First-principles data

compound  space group  case  functional  remark  result  experiment
ordered Mg0.75Zn0.25Se  R-3m, rhombohedral  -  PET-MAD-S 1.6 (machine-learned potential)  -  K_0 69 GPa  -
Ca2Ag3  P-3m1  -  DFT-HSE06  -  calculated band gap 0.00 eV  -
TiTe4  P4/mcc, tetragonal  -  DFT-PBEsol  -  K_0 37 GPa  -
TiNbNi2Zn2  P-3m1  -  DFT-r2SCAN  -  lattice constant a 4.254 Å; lattice parameter c 5.114 Å; theoretical density 8.058 g/cm^3; average nearest-neighbor distance ⟨d_NN⟩ 2.490 Å  -
Ba3SiSe5  I4/mcm, tetragonal  -  DFT-PBEsol  -  calculated band gap 1.51 eV  Ba3SiSe5 (orthorhombic, Pnma): band gap 2.58 eV
Hf8In  I4/mmm, tetragonal  -  r²SCAN-L  -  DOS within ~0.4 eV of E_F 1.010 states/eV per atom  -
Ba2N2H  C2/c, monoclinic  -  DFT-PBEsol  without LO-TO splitting  highest-frequency Γ mode without LO–TO splitting 1333 cm^-1  -
Mg2Cd3SSe4  R3m  -  PET-MAD-S 1.6 (machine-learned potential)  -  min. optical phonon freq. at Γ (imag. as negative) 26.62 cm^-1  -
Cs2AuGaH6  Cm, monoclinic  -  rev-vdW-DF2  doubtful: it includes the strain energy of another functional's geometry  E_f -0.22 eV per atom  -
KLiZnO2  P3m1, trigonal  -  DFT-r2SCAN  -  hole effective mass m_h* harmonically averaged over directions 1.307 mₑ  -
K3AlP2  Ibam  +2.4% biaxial strain in the (001) plane, other dimensions held  vdW-DF-cx  -  total energy per atom referenced to zero strain 5.291 meV per atom; direction-averaged in-plane stress σ_ip (positive for tension) 1.174 GPa  -
TiPtS2Se2  C2/m  -  r²SCAN+rVV10  -  atomic volume 21.1 Å3/atom  -